Simulation summary

r²SCAN gives ErFe4Si2 (Pnnm) (no spin) a density of 8.30 g/cm³ and a states at Fermi level of 1.443 per eV per atom.
r²SCAN predicts that LaTa5N4 (C2/m, No. 12) has a density of 13.36 g/cm³, an energy above competing phases of 64 meV/atom, a cohesive energy of 7.45 eV/atom and a states at Fermi level of 0.38 per eV per atom.
r²SCAN predicts that V2CuSn (P4/mmm, No. 123) has a density of 7.71 g/cm³, an energy above competing phases of 173 meV/atom, a cohesive energy of 4.08 eV/atom and a states at Fermi level of 0.44 per eV per atom.
r²SCAN gives NiMo6Te8 (P-1) a density of 7.58 g/cm³, an energy above competing phases of 95 meV/atom, a cohesive energy of 3.96 eV/atom and a states at Fermi level of 0.39 per eV per atom.
r²SCAN+rVV10 predicts that NbPdS3 (P-31m, No. 162) has a density of 5.46 g/cm³, an energy above competing phases of 156 meV/atom, a cohesive energy of 4.87 eV/atom and a states at Fermi level of 0.62 per eV per atom.
r²SCAN gives Co3O2F4 (P2_1, No. 4) a density of 4.93 g/cm³, an energy above competing phases of 21 meV/atom and a cohesive energy of 4.45 eV/atom.
r²SCAN+rVV10 predicts that AuTaSbS5 (C2/m, No. 12) has a density of 6.28 g/cm³, an energy above competing phases of 110 meV/atom and a cohesive energy of 4.27 eV/atom.
r²SCAN predicts that Nb3B (Cmcm) has a density of 7.98 g/cm³, a cohesive energy of 6.66 eV/atom and a states at Fermi level of 0.733 per eV per atom.
r²SCAN gives W7Ge3 (P4/nmm, No. 129) (nonmagnetic calculation) a density of 16.16 g/cm³, a cohesive energy of 6.67 eV/atom and a states at Fermi level of 0.312 per eV per atom.
r²SCAN+U predicts that TiTcO4 (P2_12_12, No. 18) has a density of 5.48 g/cm³ and an energy above competing phases of 23 meV/atom.
r²SCAN+U predicts that CoPdZrO6 (P2_1, No. 4) has a density of 6.41 g/cm³, an energy above competing phases of 97 meV/atom and a states at Fermi level of 0.26 per eV per atom.
r²SCAN+rVV10 predicts that CuZnSiPSe2 (I-42d, No. 122) has a density of 4.75 g/cm³, an energy above competing phases of 49 meV/atom and a cohesive energy of 3.70 eV/atom.
r²SCAN gives In2B (Immm, No. 71) a density of 6.51 g/cm³, an energy above competing phases of 148 meV/atom, a cohesive energy of 3.51 eV/atom and a states at Fermi level of 0.34 per eV per atom.
r²SCAN gives CuAl3O6 (Pna21) a density of 4.34 g/cm³, an energy above competing phases of 63 meV/atom and a cohesive energy of 5.75 eV/atom.
r²SCAN gives Sc6O5 (Cmmm, No. 65) a density of 4.35 g/cm³, a cohesive energy of 6.34 eV/atom and a states at Fermi level of 0.451 per eV per atom.
r²SCAN+U gives BeTi11O20 (P-1, No. 2) a density of 4.02 g/cm³ and an energy above competing phases of 37 meV/atom.